Simulation summary

La2ZnPtO6 (space group P21/c); MACE-MPA-0+D3(BJ) (machine-learned potential); bulk modulus B_0: 150 GPa
Ru2IrCuAl2 (space group P4/mmm), In substituting for Ru, 1 in 8; r2SCAN meta-GGA; unit-cell edge length a: 2.973 Å; c-axis lattice parameter: 9.121 Å; mean distance between the dopant and its 8 nearest neighbours: 2.701 Å; per-atom volume change ΔV/V_0: 2.344 %
As1 Be1 Ge1 P1 (space group No. 9), Si_P center, 1 in 8; HSE06 hybrid DFT; calculated largest energy gap near the Fermi level: 0.846 eV; calculated energy separation between the highest filled and lowest empty states: 0.000 eV
Ge2 La2 Pd1 (space group No. 12), Pt_Pd center, 1 in 6; HSE06 hybrid DFT; D(E) averaged from about 0.4 eV below to about 0.4 eV above E_F: 0.413 states/eV per atom
Co1 Mn2 O6 (space group No. 162), isolated sheet, 2 layers; r2SCAN+D3(BJ); mean nearest-neighbor separation: 1.880 Å; distance between the outermost atomic planes: 6.411 Å; average spacing between adjacent layers: 4.517 Å
C1 Ca1 P1 Ru2(1 0 0) (space group No. 63), 5.7 Å film; DFT (PBEsol); work function Φ: 4.06 eV
Ca3 O12 Sb1 Ti5 (space group No. 8), close pair; DFT (PBEsol); D(E) averaged from about 0.4 eV below to about 0.4 eV above E_F: 0.346 states/eV per atom; pair association energy (negative favors association): -1.149 eV
B4 Nb1 Ti2 (space group No. 71), Sn_Nb center, 1 in 5; r2SCAN meta-GGA; substitution energy: 6.46 eV
Bi2SSe2 (space group Pnma); HSEsol; calculated bandgap energy: 1.57 eV
Mg1 Se6 Zn5 (space group No. 189); DFT (PBEsol); atomic volume: 22.4 Å^3/atom
Bi2 Sb4 Se1 Te8 (space group No. 156), neutral V_Bi center (site 1 of 2), 45-atom cell, from the pure elements; rVV10; formation energy E_f: 2.20 eV
Au5 O2 Rb7 (space group No. 71), N_O center, 1 in 4; DFT (PBEsol) (remark: doubtful: the cells may differ in a second way, such as a distortion that only some of them made, so their differences needn't come from the stated change); unit-cell edge length a: 5.538 Å; unit cell dimension b: 9.456 Å; c-axis lattice parameter: 16.58 Å; per-atom volume change ΔV/V_0: 0.318 %
Sc3As2S (space group Immm), (010) surface, 10.7 Å film; HSE06 hybrid DFT (remark: doubtful); D(E) averaged from about 0.2 eV below to about 0.2 eV above E_F: 0.210 states/eV per atom
Au1 Nb2(1 0 0) (space group No. 129), 5.0 Å film; DFT-LDA; work function Φ: 3.71 eV
LiCaGaN2 (space group P21/c), (010) surface, 13.8 Å film; PBEsol+D3 (remark: doubtful: it includes the strain energy of another functional's geometry); surface energy σ: 1.85 J/m2
Pb3 S1 Se2 (space group No. 63); MACE-MPA-0 (machine-learned potential); S-wave velocity of the polycrystalline material: 1.598 km/s; elastic Debye temperature θ_D: 172.2 K
Ir2 Ta1 Ti1 (space group No. 123); HSE06 hybrid DFT; D(E) averaged from about 0.2 eV below to about 0.2 eV above E_F: 0.260 states/eV per atom; mean Fermi velocity ⟨v_F⟩: 6.424 10⁵ m/s
As4 B1 Ga2 In1 (space group No. 160); r2SCAN meta-GGA; D(E) averaged from about 0.2 eV below to about 0.2 eV above E_F: 0.030 states/eV per atom
As1 N2 P1 V4 (space group No. 187), O_N center, 1 in 8; HSEsol; D(E) averaged from about 0.4 eV below to about 0.4 eV above E_F: 0.491 states/eV per atom
Li3 Mg1 Rh4 Zn4 (space group No. 8); DFT-LDA; D(E) averaged from about 0.4 eV below to about 0.4 eV above E_F: 0.475 states/eV per atom
matlockite-type cerium(III) oxychloride; DFT-LDA; D(E) averaged from about 0.2 eV below to about 0.2 eV above E_F: 3.217 states/eV per atom; spin polarization near the Fermi level: 97.78 %; maximum local spin moment: 0.911 Bohr magnetons
Hf2NiGeSi (space group C2/m), (010) surface, 3.9 Å film; r2SCAN meta-GGA; mean nearest-neighbor separation: 2.494 Å; slab thickness d between the centres of the outermost atoms: 2.628 Å; minimum nearest-neighbour distance: 2.350 Å
TaAlN2 (space group P3m1), (11-20) surface, 4.7 Å film; HSEsol (remark: doubtful); calculated bandgap energy: 0.57 eV
La1 N1 Rh1 Si1 (space group No. 129); DFT (PBEsol); lowest q = 0 optical phonon frequency ν_opt (minus sign if imaginary): 100.2 1/cm